First-principles data

Formula & Space group & Functional & Result \\
\hline
Ti$_{2}$NbGe$_{6}$ & C222 & DFT-r2SCAN & colour CIELAB (L*) 79; colour CIELAB (a*) 0.00; colour CIELAB (b*) 0.00; colour CIELAB (C*) 0.00 \\
Ti$_{8}$NiRh$_{3}$ & P4/mmm & DFT-r2SCAN & mean interband ε2 from 800 to 2500 nm 45 \\
ScPtAg$_{2}$ & I4/mmm & DFT-r2SCAN & absorption of a small sphere in water (400 to 700 nm) 12 μm²/μm³; absorption of a small sphere in water (700 to 1350 nm) 6.0 μm²/μm³ \\
FrRbVS3 & C2/m & DFT-r2SCAN & r2SCAN gap without the coupling 0.90 eV \\
L21 Rh$_{2}$MnSb & - & DFT-r2SCAN & interband ε2 (3 eV) 15; interband ε2 (5 eV) 8.7 \\
Ta$_{3}$GeC & Cmcm & DFT-r2SCAN & field gradient Vzz (Ge) 1.85 ×10²¹ V/m²; field gradient's asymmetry (Ge) 0.27; quadrupole coupling size (Ge) 8.76 MHz; highest NQR line (Ge) 1.45 MHz; field gradient Vzz (C) -1.09 ×10²¹ V/m²; field gradient's asymmetry (C) 0.58 \\
Pd3AuGa4 & R3 & DFT-r2SCAN & formation energy -0.53 eV per atom \\
NpOBr$_{2}$ & Cm & r2SCAN+rVV10 & mean Bader basin volume (Np) 17.3 Å³; mean Bader basin volume (O) 11.2 Å³; mean Bader basin volume (Br) 32.8 Å³ \\
La$_{2}$NiIn & P4/mmm & DFT-r2SCAN & states at the Fermi level 0.68 per eV per atom \\
MoCr$_{5}$Rh$_{6}$ & P2/m & DFT-r2SCAN & electrons per atom (filled shells, Mo 4d) 5.1; band centre from the Fermi level (filled shells, Mo 4d) -2.97 eV; electrons per atom (filled shells, Cr 3d) 4.9; band centre from the Fermi level (filled shells, Cr 3d) -1.96 eV; electrons per atom (filled shells, Rh 4d) 8.3; band centre from the Fermi level (filled shells, Rh 4d) -2.93 eV \\
Hf$_{6}$IrSe$_{2}$ & P$\bar{6}$2m & DFT-r2SCAN & mean Bader basin volume (Hf) 16.9 Å³; mean Bader basin volume (Ir) 25.4 Å³; mean Bader basin volume (Se) 23.5 Å³ \\
Ba$_{2}$Zn$_{5}$Si & Cmcm & DFT-r2SCAN & unscreened plasma energy of free electrons 2.39 eV; least unscreened plasma energy over polarisations 2.10 eV; lowest plasmon 10.57 eV; plasmonic quality −ε1/ε2 at 633 nm 0.50; sunlight absorbed by an opaque piece 40 %; daylight through a 10 nm film 31 % \\